First-principles data

When Mn2CoPtN (P4/mmm) is calculated with r2SCAN, the 2p orbital population per N atom (occupied states) is 4.4 and the occupied N 2p band center relative to the Fermi level is -6.19 eV.